{"formula": "TaV₃Ga₄", "sg": "#8", "xc": "PBEsol", "D(E) averaged from about 0.4 eV below to about 0.4 eV above E_F [states/eV per atom]": 0.588, "shear modulus (VRH average) [GPa]": 37.24, "VRH Young's modulus [GPa]": 103.8, "Hill-averaged Poisson ratio": 0.393, "polycrystalline longitudinal elastic wave velocity v_l [km s⁻¹]": 4.868, "polycrystalline transverse sound velocity [km s⁻¹]": 2.045}
{"formula": "1T-tantalum ditelluride", "sg": "#164", "xc": "r2SCAN", "D(E) averaged from about 0.4 eV below to about 0.4 eV above E_F [states/eV per atom]": 0.531}